Simulation summary

C11H14Ag2I3NS2 [P-1] / r2SCAN+rVV10 / electrons per atom (filled shells, Ag 4d): 9.9 / band centre from the valence band top (filled shells, Ag 4d): -2.87 eV / electrons per atom (filled shells, C 2p): 2.8 / band centre from the valence band top (filled shells, C 2p): -5.67 eV / electrons per atom (filled shells, N 2p): 2.6 / band centre from the valence band top (filled shells, N 2p): -6.46 eV
RbK2NaBr4 [Cmcm] / r2SCAN+rVV10 / electron mass (along a): 0.39 m_e / electron mass (along b): 0.40 m_e / electron mass (along c): 0.40 m_e
Rb4BiH [Cmcm] / r2SCAN+rVV10 / hole mass (along a): 0.68 m_e / hole mass (along b): 2.6 m_e / hole mass (along c): 3.6 m_e
Tl3La2AcS6 [C2/m] / r2SCAN+rVV10 / calculated least direct gap with spin-orbit coupling: 2.37 eV